DFT results

Within GGA-PBEsol, Zn₂Pb in Fm3̄m is found to have a lowest optical phonon at the zone centre (negative if imaginary) of 97.63 cm⁻¹.
Within GGA-PBEsol, Ti3CN2 in I4/mmm is found to have a volume of 9.5 Å³/atom.